Relaxed structures from a DFT study of interstitial Ta at the 90° Shockley partial in Si (Fd-3m)

They can include metastable forms and reference structures, such as a clean host or a free molecule. Learned potentials proposed many of the starting structures, and made any amorphous part.

The defect in the dipole's cell (Si576Ta, charge +1), relaxed in r2SCAN:
577
Lattice="18.8433 -18.9121 -0.0004 21.0148 18.9121 -0.0003 0 0 15.3992" pbc="T T T"
Si 16.451 -12.992 0.037
Si 23.082 -12.986 0.044
Si 18.668 -12.202 0.034
Si 25.254 -12.15 0.04
Si 11.93 -9.832 0.024
Si 7.476 -6.648 0.046
Si 9.707 -5.783 0.043
Si 31.916 -3.244 0.049
Ta 30.428 0.956 0.005
Si 30.641 3.514 0.018
Si 30.707 5.904 0.024
Si 32.965 6.683 0.034
Si 26.249 9.07 0.003
Si 28.489 9.865 0.027
Si 15.187 12.14 0.025
Si 21.757 12.211 0.031
Si 17.354 12.985 0.029
Si 23.97 13.003 0.043
Si 21.003 -16.149 0.091
Si 16.552 -15.351 0.071
Si 9.698 -3.367 0.065
Si 5.07 -2.744 0.101
Si 31.736 -1.002 0.137
Si 35.356 2.741 0.075
Si 8.642 2.899 0.129
Si 4.336 3.573 0.097
Si 17.263 15.336 0.072
Si 23.875 15.362 0.081
Si 19.433 16.156 0.081
Si 37.957 -0.399 0.16
Si 2.478 0.406 0.178
Si 35.699 0.391 0.205
Si 4.736 -0.389 0.252
Si 9.089 0.621 0.53
Si 11.358 0.628 1.425
Si 15.742 -0.397 1.699
Si 26.484 -3.553 1.847
Si 13.152 -3.472 1.825
Si 19.905 -3.545 1.84
Si 28.688 -2.78 1.834
Si 15.453 -2.742 1.825
Si 22.142 -2.736 1.84
Si 22.389 -0.384 1.79
Si 29.001 -0.439 1.763
Si 18.005 0.39 1.768
Si 24.64 0.42 1.775
Si 18.28 2.738 1.824
Si 11.77 2.91 1.787
Si 20.513 3.549 1.843
Si 13.985 3.594 1.808
Si 14.049 5.933 1.847
Si 15.286 -9.848 1.924
Si 21.95 -9.838 1.921
Si 28.517 -9.797 1.873
Si 17.521 -9.061 1.916
Si 24.148 -9.026 1.915
Si 30.733 -6.788 1.873
Si 17.559 -6.696 1.879
Si 24.177 -6.678 1.882
Si 13.088 -5.853 1.878
Si 19.794 -5.904 1.875
Si 26.385 -5.898 1.865
Si 24.931 2.767 1.859
Si 27.209 3.542 1.922
Si 20.625 5.907 1.875
Si 27.306 5.907 1.913
Si 16.259 6.688 1.869
Si 22.855 6.706 1.888
Si 9.682 6.799 1.865
Si 16.287 9.029 1.906
Si 22.896 9.068 1.919
Si 11.9 9.807 1.87
Si 18.479 9.845 1.915
Si 25.125 9.857 1.933
Si 17.687 -16.145 2.004
Si 19.886 -15.347 2.007
Si 13.068 -13.036 1.967
Si 19.783 -12.991 1.965
Si 15.303 -12.224 1.955
Si 21.982 -12.193 1.962
Si 10.814 -9.019 1.955
Si 10.829 -6.614 1.956
Si 32.935 -6.051 1.975
Si 6.32 -5.882 1.977
Si 6.249 -3.509 2.013
Si 35.004 -2.764 1.997
Si 8.47 -2.645 2.026
Si 31.879 2.614 1.974
Si 5.434 2.771 2.032
Si 34.135 3.492 1.96
Si 7.562 3.663 2.04
Si 7.503 5.995 1.97
Si 29.572 6.645 1.973
Si 29.606 9.05 1.955
Si 18.449 12.199 1.952
Si 25.108 12.226 1.963
Si 20.644 13 1.961
Si 20.542 15.355 2
Si 22.736 16.154 2.012
Si 32.917 -3.731 2.076
Si 1.41 -0.4 2.095
Si 34.501 -0.43 2.073
Si 39.014 0.408 2.08
Si 32.096 0.255 2.2
Si 5.806 0.425 2.2
Si 8.085 -0.308 2.388
Si 12.375 -0.303 3.422
Si 14.669 0.404 3.6
Si 27.887 0.361 3.631
Si 12.03 -2.645 3.742
Si 19.075 -0.404 3.704
Si 25.653 -0.389 3.706
Si 21.325 0.409 3.725
Si 14.992 2.748 3.726
Si 10.768 3.759 3.737
Si 18.633 -9.847 3.846
Si 25.223 -9.823 3.844
Si 14.167 -9.051 3.845
Si 20.849 -9.052 3.841
Si 27.419 -9.049 3.801
Si 14.199 -6.669 3.807
Si 20.883 -6.694 3.805
Si 27.422 -6.73 3.79
Si 29.637 -6.05 3.786
Si 16.454 -5.904 3.799
Si 23.097 -5.889 3.802
Si 29.636 -3.745 3.756
Si 16.555 -3.541 3.757
Si 23.202 -3.534 3.77
Si 18.818 -2.756 3.762
Si 25.421 -2.741 3.758
Si 28.336 2.681 3.815
Si 21.589 2.761 3.771
Si 17.217 3.528 3.753
Si 23.842 3.56 3.789
Si 17.323 5.882 3.789
Si 23.957 5.922 3.813
Si 10.774 6.063 3.778
Si 12.993 6.738 3.777
Si 19.535 6.694 3.804
Si 26.205 6.707 3.842
Si 12.999 9.059 3.798
Si 19.573 9.052 3.836
Si 15.206 9.802 3.84
Si 21.786 9.851 3.848
Si 21.003 -16.15 3.939
Si 16.524 -15.36 3.91
Si 16.442 -12.999 3.885
Si 23.079 -12.99 3.893
Si 18.661 -12.208 3.882
Si 25.251 -12.156 3.889
Si 11.926 -9.851 3.875
Si 7.478 -6.647 3.897
Si 9.709 -5.782 3.894
Si 9.7 -3.367 3.915
Si 31.766 -2.897 3.948
Si 5.072 -2.745 3.949
Si 35.314 2.742 3.913
Si 30.681 3.357 3.9
Si 4.335 3.571 3.945
Si 30.709 5.784 3.885
Si 32.938 6.658 3.889
Si 26.247 9.08 3.861
Si 28.49 9.867 3.883
Si 15.187 12.128 3.892
Si 21.759 12.21 3.88
Si 17.346 12.996 3.877
Si 23.972 13.003 3.892
Si 17.251 15.352 3.923
Si 23.877 15.361 3.929
Si 19.424 16.16 3.926
Si 37.892 -0.401 3.976
Si 2.485 0.406 4.021
Si 35.596 0.381 4.006
Si 8.641 2.899 3.978
Si 4.741 -0.39 4.099
Si 31.23 -0.623 4.277
Si 9.089 0.622 4.379
Si 11.357 0.629 5.275
Si 29.019 -0.608 5.384
Si 15.745 -0.398 5.553
Si 18.009 0.387 5.627
Si 24.62 0.419 5.64
Si 11.769 2.911 5.637
Si 28.518 -9.795 5.724
Si 30.735 -6.784 5.72
Si 17.561 -6.693 5.729
Si 24.163 -6.694 5.731
Si 13.088 -5.854 5.728
Si 19.794 -5.903 5.727
Si 26.368 -5.925 5.712
Si 26.428 -3.588 5.689
Si 13.153 -3.473 5.676
Si 19.904 -3.544 5.694
Si 28.641 -2.902 5.669
Si 15.455 -2.743 5.677
Si 22.139 -2.737 5.694
Si 22.38 -0.384 5.659
Si 18.279 2.735 5.678
Si 24.946 2.762 5.708
Si 20.51 3.548 5.699
Si 27.238 3.516 5.733
Si 13.984 3.595 5.659
Si 14.047 5.935 5.699
Si 20.625 5.906 5.727
Si 16.26 6.682 5.719
Si 22.855 6.706 5.742
Si 9.682 6.801 5.715
Si 11.901 9.811 5.721
Si 17.676 -16.145 5.843
Si 13.084 -13.02 5.816
Si 19.779 -12.995 5.813
Si 15.312 -12.211 5.805
Si 21.978 -12.199 5.811
Si 15.293 -9.84 5.774
Si 21.944 -9.845 5.771
Si 17.525 -9.056 5.766
Si 10.814 -9.024 5.802
Si 24.14 -9.037 5.765
Si 10.83 -6.618 5.806
Si 32.918 -5.992 5.797
Si 6.321 -5.881 5.827
Si 31.943 2.65 5.845
Si 34.163 3.519 5.838
Si 27.321 5.888 5.758
Si 7.503 5.995 5.82
Si 29.588 6.628 5.803
Si 16.29 9.02 5.755
Si 29.61 9.035 5.802
Si 22.896 9.068 5.771
Si 18.479 9.847 5.762
Si 25.124 9.863 5.788
Si 18.449 12.202 5.795
Si 25.108 12.23 5.814
Si 20.644 13.002 5.807
Si 20.544 15.359 5.843
Si 19.878 -15.35 5.85
Si 32.865 -3.658 5.852
Si 6.25 -3.509 5.862
Si 34.992 -2.765 5.853
Si 8.47 -2.645 5.875
Si 1.396 -0.399 5.922
Si 38.993 0.407 5.894
Si 5.432 2.772 5.882
Si 7.561 3.664 5.89
Si 22.738 16.156 5.856
Si 34.594 -0.422 5.987
Si 5.807 0.426 6.048
Si 32.304 0.304 6.121
Si 8.086 -0.308 6.238
Si 12.371 -0.304 7.271
Si 28.05 0.315 7.395
Si 14.665 0.404 7.45
Si 25.754 -0.39 7.509
Si 27.425 -6.727 7.641
Si 29.643 -6.05 7.638
Si 29.652 -3.747 7.612
Si 16.558 -3.54 7.61
Si 23.21 -3.528 7.622
Si 18.822 -2.754 7.618
Si 25.431 -2.735 7.61
Si 12.028 -2.646 7.591
Si 19.082 -0.403 7.567
Si 21.334 0.408 7.593
Si 14.989 2.747 7.576
Si 28.385 2.665 7.624
Si 21.598 2.76 7.622
Si 17.214 3.526 7.603
Si 23.854 3.557 7.636
Si 10.768 3.76 7.588
Si 17.324 5.878 7.638
Si 10.774 6.066 7.629
Si 12.992 6.744 7.629
Si 16.454 -12.987 7.734
Si 23.078 -12.99 7.742
Si 18.669 -12.2 7.733
Si 25.251 -12.156 7.739
Si 11.931 -9.846 7.725
Si 18.639 -9.84 7.696
Si 25.223 -9.822 7.695
Si 14.171 -9.047 7.695
Si 20.854 -9.047 7.692
Si 27.42 -9.047 7.652
Si 7.478 -6.651 7.745
Si 14.202 -6.666 7.658
Si 20.889 -6.689 7.657
Si 16.457 -5.902 7.65
Si 23.103 -5.884 7.653
Si 9.708 -5.785 7.743
Si 30.717 3.384 7.739
Si 30.717 5.798 7.734
Si 23.962 5.919 7.664
Si 19.534 6.695 7.652
Si 26.212 6.698 7.681
Si 32.946 6.667 7.736
Si 12.997 9.066 7.651
Si 19.573 9.053 7.683
Si 26.25 9.073 7.707
Si 15.203 9.814 7.673
Si 21.785 9.853 7.697
Si 28.493 9.862 7.727
Si 15.182 12.144 7.704
Si 21.76 12.213 7.727
Si 17.35 12.991 7.722
Si 23.971 13.007 7.742
Si 20.994 -16.15 7.786
Si 16.551 -15.346 7.767
Si 9.698 -3.368 7.764
Si 31.788 -2.901 7.789
Si 5.072 -2.742 7.797
Si 37.961 -0.395 7.834
Si 35.357 2.757 7.769
Si 8.641 2.901 7.828
Si 4.329 3.57 7.794
Si 17.262 15.343 7.76
Si 23.877 15.365 7.776
Si 19.433 16.159 7.771
Si 4.733 -0.388 7.941
Si 2.473 0.406 7.858
Si 35.713 0.404 7.863
Si 31.325 -0.621 8.128
Si 9.087 0.623 8.23
Si 11.355 0.628 9.125
Si 29.11 -0.59 9.246
Si 15.739 -0.397 9.402
Si 26.455 -3.569 9.539
Si 13.151 -3.473 9.526
Si 19.916 -3.539 9.547
Si 28.673 -2.877 9.521
Si 15.452 -2.743 9.527
Si 22.157 -2.731 9.549
Si 22.448 -0.384 9.503
Si 18 0.39 9.476
Si 24.727 0.405 9.478
Si 18.277 2.737 9.528
Si 24.97 2.756 9.547
Si 11.768 2.91 9.487
Si 27.262 3.501 9.548
Si 13.983 3.596 9.508
Si 20.509 3.55 9.544
Si 14.046 5.935 9.548
Si 15.298 -9.835 9.624
Si 21.95 -9.839 9.622
Si 28.518 -9.792 9.575
Si 17.531 -9.051 9.617
Si 24.146 -9.029 9.616
Si 30.735 -6.77 9.58
Si 17.567 -6.688 9.58
Si 24.174 -6.684 9.582
Si 32.936 -6.022 9.63
Si 13.088 -5.853 9.578
Si 19.802 -5.898 9.579
Si 26.38 -5.91 9.564
Si 20.624 5.909 9.575
Si 27.332 5.877 9.593
Si 29.592 6.636 9.646
Si 16.259 6.684 9.561
Si 22.854 6.708 9.588
Si 9.681 6.803 9.566
Si 16.29 9.021 9.588
Si 22.895 9.069 9.619
Si 11.899 9.822 9.577
Si 18.48 9.845 9.61
Si 25.125 9.859 9.633
Si 18.454 12.198 9.64
Si 17.685 -16.14 9.703
Si 19.884 -15.345 9.708
Si 13.095 -13.012 9.662
Si 19.785 -12.99 9.664
Si 15.321 -12.205 9.655
Si 21.983 -12.194 9.662
Si 10.815 -9.021 9.651
Si 10.83 -6.616 9.656
Si 6.319 -5.88 9.674
Si 32.903 -3.7 9.666
Si 6.247 -3.508 9.711
Si 35.016 -2.774 9.689
Si 8.468 -2.644 9.724
Si 31.971 2.652 9.673
Si 5.43 2.772 9.73
Si 34.182 3.529 9.685
Si 7.56 3.665 9.739
Si 7.503 5.997 9.671
Si 29.611 9.04 9.652
Si 25.107 12.228 9.663
Si 20.647 13.001 9.655
Si 20.551 15.356 9.688
Si 22.742 16.157 9.707
Si 1.422 -0.396 9.782
Si 34.683 -0.421 9.804
Si 39.035 0.415 9.753
Si 32.431 0.317 9.909
Si 5.797 0.425 9.896
Si 8.079 -0.308 10.086
Si 12.369 -0.303 11.121
Si 28.176 0.331 11.326
Si 14.662 0.405 11.299
Si 12.027 -2.645 11.441
Si 19.087 -0.403 11.403
Si 25.845 -0.384 11.383
Si 21.345 0.407 11.417
Si 14.99 2.748 11.425
Si 10.766 3.759 11.437
Si 18.643 -9.838 11.547
Si 25.23 -9.814 11.545
Si 14.172 -9.045 11.544
Si 20.859 -9.042 11.542
Si 27.426 -9.035 11.503
Si 14.202 -6.665 11.507
Si 20.898 -6.684 11.508
Si 27.436 -6.712 11.493
Si 29.646 -6.007 11.499
Si 16.457 -5.901 11.499
Si 23.115 -5.874 11.504
Si 29.669 -3.69 11.485
Si 16.557 -3.539 11.458
Si 23.236 -3.518 11.476
Si 18.821 -2.753 11.463
Si 25.467 -2.721 11.468
Si 28.392 2.681 11.458
Si 21.599 2.76 11.464
Si 17.213 3.533 11.453
Si 23.856 3.554 11.467
Si 17.321 5.888 11.488
Si 23.962 5.916 11.507
Si 10.774 6.064 11.478
Si 12.991 6.742 11.478
Si 19.533 6.697 11.502
Si 26.214 6.688 11.518
Si 12.998 9.064 11.499
Si 19.572 9.054 11.533
Si 15.212 9.791 11.516
Si 21.784 9.854 11.546
Si 15.202 12.112 11.534
Si 21.003 -16.147 11.64
Si 16.545 -15.346 11.627
Si 16.457 -12.987 11.585
Si 23.082 -12.985 11.593
Si 18.673 -12.198 11.584
Si 25.254 -12.149 11.59
Si 11.933 -9.843 11.573
Si 7.475 -6.646 11.594
Si 9.707 -5.782 11.591
Si 9.697 -3.367 11.614
Si 31.85 -2.948 11.591
Si 5.07 -2.744 11.649
Si 35.344 2.754 11.627
Si 30.716 3.385 11.557
Si 4.336 3.574 11.646
Si 30.725 5.804 11.573
Si 32.952 6.67 11.582
Si 26.25 9.068 11.553
Si 28.489 9.868 11.571
Si 21.758 12.213 11.579
Si 17.359 12.984 11.57
Si 23.97 13.005 11.592
Si 17.277 15.338 11.601
Si 23.875 15.364 11.629
Si 19.445 16.157 11.619
Si 37.989 -0.394 11.685
Si 2.48 0.408 11.723
Si 35.75 0.407 11.699
Si 8.639 2.9 11.677
Si 31.469 -0.663 11.828
Si 4.737 -0.388 11.799
Si 9.083 0.622 12.079
Si 11.353 0.628 12.974
Si 15.742 -0.396 13.247
Si 29.427 -0.409 13.202
Si 22.421 -0.384 13.339
Si 18.005 0.391 13.316
Si 24.692 0.408 13.289
Si 11.768 2.91 13.336
Si 28.519 -9.794 13.423
Si 30.737 -6.77 13.424
Si 17.563 -6.692 13.429
Si 24.198 -6.66 13.432
Si 13.088 -5.852 13.427
Si 19.799 -5.901 13.426
Si 26.411 -5.868 13.415
Si 13.151 -3.472 13.374
Si 19.911 -3.542 13.392
Si 26.534 -3.513 13.393
Si 15.452 -2.742 13.374
Si 22.15 -2.733 13.389
Si 28.753 -2.713 13.395
Si 18.28 2.739 13.374
Si 24.948 2.756 13.389
Si 27.237 3.495 13.372
Si 13.983 3.594 13.357
Si 20.513 3.55 13.39
Si 14.048 5.933 13.396
Si 20.625 5.909 13.423
Si 27.318 5.876 13.445
Si 16.257 6.69 13.418
Si 22.856 6.706 13.434
Si 9.683 6.802 13.415
Si 11.899 9.82 13.424
Si 13.085 -13.024 13.511
Si 19.788 -12.986 13.515
Si 15.316 -12.215 13.505
Si 21.987 -12.187 13.512
Si 15.292 -9.841 13.473
Si 21.959 -9.829 13.471
Si 17.527 -9.056 13.466
Si 10.814 -9.018 13.497
Si 24.158 -9.012 13.465
Si 10.829 -6.614 13.504
Si 32.959 -6.079 13.465
Si 6.319 -5.881 13.525
Si 32.963 -3.772 13.455
Si 35.042 -2.78 13.538
Si 31.914 2.629 13.503
Si 7.504 5.997 13.521
Si 29.574 6.648 13.468
Si 16.287 9.031 13.451
Si 22.895 9.068 13.468
Si 29.605 9.053 13.496
Si 18.48 9.845 13.463
Si 25.125 9.857 13.48
Si 18.451 12.198 13.496
Si 25.107 12.226 13.512
Si 20.645 13.001 13.509
Si 20.544 15.356 13.547
Si 17.693 -16.142 13.553
Si 19.89 -15.343 13.557
Si 6.247 -3.509 13.563
Si 8.468 -2.645 13.575
Si 1.413 -0.397 13.643
Si 32.495 0.308 13.636
Si 39.021 0.411 13.625
Si 5.433 2.772 13.582
Si 34.159 3.508 13.561
Si 7.562 3.665 13.591
Si 22.738 16.155 13.562
Si 34.742 -0.419 13.654
Si 5.802 0.425 13.751
Si 8.082 -0.308 13.938
Si 12.372 -0.303 14.97
Si 14.666 0.404 15.147
Si 19.08 -0.402 15.249
Si 25.687 -0.411 15.23
Si 27.432 -6.716 15.342
Si 29.645 -6.017 15.346
Si 16.456 -5.902 15.348
Si 29.651 -3.693 15.324
Si 16.556 -3.539 15.306
Si 23.214 -3.53 15.318
Si 18.819 -2.753 15.31
Si 25.449 -2.757 15.311
Si 12.027 -2.645 15.291
Si 21.332 0.41 15.26
Si 27.923 0.365 15.262
Si 14.991 2.747 15.274
Si 21.597 2.761 15.314
Si 17.215 3.531 15.301
Si 23.854 3.557 15.322
Si 10.768 3.759 15.287
Si 17.322 5.886 15.339
Si 10.775 6.064 15.327
Si 12.994 6.739 15.326
Si 13 9.06 15.346
Si 18.639 -9.842 15.396
Si 25.229 -9.814 15.394
Si 14.172 -9.045 15.394
Si 20.855 -9.047 15.391
Si 27.426 -9.039 15.351
Si 14.201 -6.664 15.357
Si 20.89 -6.69 15.355
Si 23.107 -5.884 15.351
Si 28.259 2.763 15.37
Si 23.958 5.919 15.357
Si 19.535 6.696 15.352
Si 26.209 6.692 15.373
Si 19.572 9.053 15.385
Si 15.206 9.81 15.384
Si 21.785 9.852 15.397
